Calculations on interstitial Cd in orthorhombic ordered Hg₀.₇₅Cd₀.₂₅Se (Pmn2₁, orthorhombic) with a hydrogen-like model (on r2SCAN+rVV10's band mass) (remark: a hydrogen-like estimate) yield a HSE06 donor ionization energy of 0.00 eV and a distance of the deepest charge transition level from the closer band edge, calculated with HSE06 of 0.01 eV.

Calculations on V on Nb's site in fergusonite YNbO4 (C2/c) with the study of a defect in HSE06 (with r2SCAN's lattice and size correction) yield a HSE06 donor ionization energy of 4.46 eV, a HSE06 defect acceptor level above the VBM of 3.27 eV and a distance of the deepest charge transition level from the closer band edge, calculated with HSE06 of 2.05 eV.

With the study of a defect in HSE06 (on r2SCAN's structures), we obtain for the O vacancy in orthorhombic La₂O₄Zn (Pnma, orthorhombic) a HSE06 donor ionization energy of 1.53 eV and a distance of the deepest charge transition level from the closer band edge, calculated with HSE06 of 1.87 eV.

Calculations on a H interstitial in tetragonal ordered CdTe₀.₅Se₀.₂₅S₀.₂₅ (I4̄2m, tetragonal) with a hydrogen-like model (on r2SCAN+rVV10's band mass) (remark: a hydrogen-like estimate) yield a HSE06 donor ionization energy of 0.01 eV and a distance of the deepest charge transition level from the closer band edge, calculated with HSE06 of 0.01 eV.

Calculations on a Cl-for-S substitution in orthorhombic Bi₂SSe₂ (Pnma, orthorhombic) with the study of a defect in HSE06 (with r2SCAN+rVV10's lattice and size correction) yield a HSE06 donor ionization energy of 0.03 eV, a HSE06 defect acceptor level above the VBM of 1.56 eV and a distance of the deepest charge transition level from the closer band edge, calculated with HSE06 of 0.03 eV.

Calculations on an As-for-Ti substitution in monoclinic O₂₄Ti₇Zr₅ (Pc, monoclinic) with the study of a defect in HSE06 (with r2SCAN's lattice and size correction) yield a HSE06 donor ionization energy of 1.30 eV, a HSE06 defect acceptor level above the VBM of 3.57 eV and a distance of the deepest charge transition level from the closer band edge, calculated with HSE06 of 1.30 eV.

With the study of a defect in HSE06 (with r2SCAN+rVV10's lattice and size correction), we obtain for Bi on Se's site in CuGaTeSe (I212121) a HSE06 donor ionization energy of 1.14 eV, a HSE06 defect acceptor level above the VBM of 0.69 eV and a distance of the deepest charge transition level from the closer band edge, calculated with HSE06 of 0.60 eV.

With the study of a defect in HSE06 (with r2SCAN's lattice and size correction), we obtain for a Br-for-O substitution in monoclinic hafnium oxide a HSE06 donor ionization energy of 0.54 eV, a HSE06 defect acceptor level above the VBM of 5.62 eV and a distance of the deepest charge transition level from the closer band edge, calculated with HSE06 of 0.54 eV.

Calculations on interstitial V in TiO2-II (Pbcn) with the study of a defect in HSE06 (with r2SCAN's lattice and size correction) yield a HSE06 donor ionization energy of 0.53 eV and a distance of the deepest charge transition level from the closer band edge, calculated with HSE06 of 1.88 eV.

Calculations on a Tl interstitial in orthorhombic lead sulfide (PbS) (Cmcm, orthorhombic) with a hydrogen-like model (on r2SCAN+rVV10's band mass) (remark: a hydrogen-like estimate) yield a HSE06 donor ionization energy of 0.00 eV.

With the study of a defect in HSE06 (with r2SCAN's lattice and size correction), we obtain for a Nb-for-Ti substitution in pseudobrookite magnesium dititanate a HSE06 donor ionization energy of 0.38 eV and a distance of the deepest charge transition level from the closer band edge, calculated with HSE06 of 0.38 eV.

With the study of a defect in HSE06 (in r2SCAN+rVV10's lattice), we obtain for a S-for-P substitution in orthorhombic tin(II) metaphosphate (SnP₂O₆) (Pbca, orthorhombic) a HSE06 donor ionization energy of 3.18 eV, a HSE06 defect acceptor level above the VBM of 1.70 eV and a distance of the deepest charge transition level from the closer band edge, calculated with HSE06 of 1.70 eV.

Calculations on a Ge-for-Bi substitution in triclinic Bi₁₀Ca₂O₁₇ (P1, triclinic) with the study of a defect in HSE06 (with r2SCAN+rVV10's lattice and size correction) yield a HSE06 donor ionization energy of 0.97 eV, a HSE06 defect acceptor level above the VBM of 2.60 eV and a distance of the deepest charge transition level from the closer band edge, calculated with HSE06 of 0.97 eV.

Calculations on interstitial H in rock-salt ZnO (Fm-3m) with a hydrogen-like model (on r2SCAN's band mass) (remark: a hydrogen-like estimate) yield a HSE06 donor ionization energy of 0.01 eV and a distance of the deepest charge transition level from the closer band edge, calculated with HSE06 of 0.01 eV.

Calculations on Sb on Ge's site in In2GeSe (I-42d) with a hydrogen-like model (on r2SCAN's band mass) (remark: a hydrogen-like estimate) yield a HSE06 donor ionization energy of 0.00 eV and a distance of the deepest charge transition level from the closer band edge, calculated with HSE06 of 0.00 eV.

Calculations on interstitial Br in BaSm5Al3Si9ON20 (P1) with the study of a defect in HSE06 (with r2SCAN's lattice and size correction) (remark: 4f levels left out) yield a HSE06 donor ionization energy of 2.89 eV, a HSE06 defect acceptor level above the VBM of 1.15 eV and a distance of the deepest charge transition level from the closer band edge, calculated with HSE06 of 1.15 eV.

Calculations on a Se-for-N substitution in tetragonal CdGeIn₂N₄ (I4̄2m, tetragonal) with a hydrogen-like model (on r2SCAN's band mass) (remark: a hydrogen-like estimate) yield a HSE06 donor ionization energy of 0.01 eV and a distance of the deepest charge transition level from the closer band edge, calculated with HSE06 of 0.01 eV.

With the study of a defect in HSE06 (with r2SCAN's lattice and size correction), we obtain for a Ta-for-Ti substitution in monoclinic Ba₂O₈Ti₃ (C2/m, monoclinic) a HSE06 donor ionization energy of 0.84 eV and a distance of the deepest charge transition level from the closer band edge, calculated with HSE06 of 0.84 eV.

With the study of a defect in HSE06 (on r2SCAN's structures), we obtain for interstitial Pr in tetragonal KNaNbO₅Pr (P4/nmm, tetragonal) (remark: 4f levels left out) a HSE06 donor ionization energy of 0.36 eV and a distance of the deepest charge transition level from the closer band edge, calculated with HSE06 of 0.96 eV.

With the study of a defect in HSE06 (with r2SCAN+rVV10's lattice and size correction), we obtain for a Te-for-vanadium substitution in orthorhombic vanadium pentoxide (V₂O₅) (Pnma, orthorhombic) a HSE06 donor ionization energy of 0.98 eV, a HSE06 defect acceptor level above the VBM of 3.04 eV and a distance of the deepest charge transition level from the closer band edge, calculated with HSE06 of 0.98 eV.

Calculations on a Cu interstitial in rhombohedral InO₆Y₃ (R3̄, rhombohedral) with the study of a defect in HSE06 (with r2SCAN's lattice and size correction) yield a HSE06 donor ionization energy of 0.86 eV, a HSE06 defect acceptor level above the VBM of 4.34 eV and a distance of the deepest charge transition level from the closer band edge, calculated with HSE06 of 1.55 eV.

Calculations on Hf on In's site in In2SnO5 (Pnma) with a hydrogen-like model (on r2SCAN's band mass) (remark: a hydrogen-like estimate) yield a HSE06 donor ionization energy of 0.01 eV and a distance of the deepest charge transition level from the closer band edge, calculated with HSE06 of 0.01 eV.

Calculations on a Fe-for-Si substitution in 24R-silicon carbide (R3m, rhombohedral) with the study of a defect in HSE06 (with r2SCAN's lattice and size correction) yield a HSE06 donor ionization energy of 2.22 eV, a HSE06 defect acceptor level above the VBM of 0.99 eV and a distance of the deepest charge transition level from the closer band edge, calculated with HSE06 of 0.99 eV.

Calculations on a W-for-Lu substitution in Lu₃Ga₅O₁₂ garnet with the study of a defect in HSE06 (with r2SCAN's lattice and size correction) yield a HSE06 donor ionization energy of 0.61 eV and a distance of the deepest charge transition level from the closer band edge, calculated with HSE06 of 2.52 eV.